Calculated properties

Task: estimate the ωB97M-V without VV10//ωB97X-D3(BJ) result for gaseous Co(CO)2(NO)(PH3) (name: dicarbonyl(nitrosyl)(phosphine)cobalt) (remark: not checked against measurements; spin-contaminated).
Answer: mean static electronic polarizability 15.6 Å³

Task: estimate the ωB97M-V without VV10//ωB97X-D3(BJ) result for gaseous [CuBr]2 (name: copper monobromide dimer) (remark: not checked against measurements).
Answer: mean static electronic polarizability 12.4 Å³

Q: What does ωB97M-V without VV10//ωB97X-D3(BJ) give for gaseous InCl2(NEtMe) (name: dichloro(ethylmethylamido)indium) (remark: not checked against measurements)?
A: The mean static electronic polarizability is 16.4 Å³.

Q: What does ωB97M-V without VV10//ωB97X-D3(BJ) give for gaseous GeH(OMe)3 (name: trimethoxygermane) (remark: not checked against measurements)?
A: The mean static electronic polarizability is 11.7 Å³.

Task: estimate the ωB97M-V without VV10//ωB97X-D3(BJ) result for gaseous Sb(SiH3)2 (name: bis(silyl)antimony) (remark: not checked against measurements).
Answer: mean static electronic polarizability 15.9 Å³

Q: What does ωB97M-V without VV10//ωB97X-D3(BJ) give for gaseous RuF4 (name: ruthenium tetrafluoride) (remark: not checked against measurements)?
A: The mean static electronic polarizability is 6.09 Å³.

Q: What does ωB97M-V without VV10//ωB97X-D3(BJ) give for gaseous SiHMe (name: hydrido(methyl)silicon) (remark: not checked against measurements)?
A: The mean static electronic polarizability is 7.20 Å³.

Task: estimate the ωB97M-V without VV10//ωB97X-D3(BJ) result for gaseous LiMe (name: methyllithium) (remark: not checked against measurements).
Answer: mean static electronic polarizability 5.39 Å³